chalcopyrite copper gallium telluride, +1.5% strain along the [001] axis, no transverse cell relaxation | hybrid DFT (HSE06) (remark: without LO-TO splitting) | highest-frequency Γ mode without LO–TO splitting: 205 cm⁻¹
InScAl$_2$Sb$_4$ (I-4) | hybrid DFT (HSE06) | volume: 32.4 A^3/atom
Zn3Al3SbAs2Se3 (Cm) | hybrid DFT (HSE06) | energy relative to the composition-weighted average of ZnAlAsSe and ZnAlSbSe in their R3m forms: 1.821 meV atom⁻¹
InAl4AsSb4 (R3m), on the lattice of GaAl4AsSb4 | PET-OMAD-S (machine-learned potential) | lowest zone-center optical phonon frequency (negative if imaginary): 31.65 cm⁻¹
BaZn2PtAu (I4mm) | rMS-RPBEl | volume: 22.0 A^3/atom
Co4Cu5 (I4/mmm) | DFT-PBEsol | volume: 10.9 A^3/atom
BaSrCu (I4mm) | hybrid DFT (HSE06) (remark: without LO-TO splitting) | highest-frequency Γ mode without LO–TO splitting: 104 cm⁻¹
SnGeSSe (R3m) | DFT (r2SCAN) | volume: 24.6 A^3/atom
K$_5$BrI$_4$ (I4/mmm) | DFT-PBEsol | E$_{form}$: -1.67 eV per atom
K2Cd2OSe2 (C2/m) | DFT-PBEsol | volume: 24.8 A^3/atom
SrPdCuGe2 (I-4m2), at 16 GPa | PET-OMAD-S (machine-learned potential) | volume: 16.3 A^3/atom
CsGeSbI$_6$ (P312), under 3 GPa pressure | hybrid DFT (HSE06) | calculated direct gap E$_g$,dir: 2.732 eV